First-principles data

formula, space group, system, functional, remark, result
Ta2Si, I4/mcm, "free-standing 0.83 nm diameter [100] nanowire, 21 atoms per repeat, as Ta14Si7", DFT-r2SCAN, -, fraction of bulk bonds broken in the ideal cut (bond cutoff 3.16 Å) 32 %; fraction of undercoordinated atoms in the ideal bulk-cut structure 76 %
baddeleyite-type hafnium dioxide, -, "F–Sr complex (F_O–Sr_Hf), charge 0, spin 1/2, on the O site with 3 Hf at a mean 2.08 Å, about C1 symmetry, nucleus: Hf with 7 O at 2.04 to 2.23 Å, 3.08 Å from the atom with the most spin", DFT-HSE06, this charge is never the stable one; the isotropic part lacks core polarization, ¹⁷⁷Hf principal hyperfine coupling constant (smallest in magnitude) -6.48 MHz; intermediate-magnitude principal value of the ¹⁷⁷Hf hyperfine tensor -6.59 MHz; largest-magnitude principal value of the ¹⁷⁷Hf hyperfine tensor -7.46 MHz